Simulation summary

Formula  Case  Theory  Remark  Longest I–Si bond in the adsorbed species [Å]  Intramolecular Si–H bond length of the adsorbed species [Å]
SiH₂I₂ on Si-precovered (13.7 nm⁻²), Si-terminated NbSi₂(101̄2)  1.53 nm² surface supercell  rev-vdW-DF2  the layer has a lower arrangement that the search missed  2.47  1.49